First-principles data

According to transition-state theory on optB88-vdW//r2SCAN+rVV10, the reaction Ru(C6H6)(chd) → Ru(C6H6)* + chd (Ru(C6H6)(chd) = (benzene)(1,3-cyclohexadiene)ruthenium) at a full inhibitor layer of acetic acid (bound by AcOH + NH2* → C2H3O2* + NH3; 4.3 per nm²), less one molecule per cell, on amorphous Si3N4 with 4.3 NH2 and 4.3 NH per nm² (1.16 nm² cell, gas at 10 Pa) (remark: not checked against measurements; from a constrained structure, not a true saddle; its edge-sharing tetrahedra may be unusually reactive; one patch of a glass that a learned potential made; the constraint may raise the top; the slab has a lower form; with estimated vibrations) has a log10 of the rate constant from the adsorbed state in s⁻¹ at 250 °C of -18.4.
According to transition-state theory on ωB97M-V//r2SCAN+rVV10, the reaction O-H* + MoOCl4 → O-MoCl4(OH)* on methylated amorphous SiO2 with 2.8 × 10¹⁴ Si-CH3/cm² and 1.4 × 10¹⁴ OH/cm² (SiOCH model) (at a gas pressure of 10 Pa, in a 1.45 nm² simulation cell) (remark: r2SCAN+rVV10 missed its lab check on sticking probabilities; one patch of a glass that a learned potential made; the slab may have a lower form; with estimated vibrations) has a log10 of the rate constant from the adsorbed state in s⁻¹ at 250 °C of -3.5.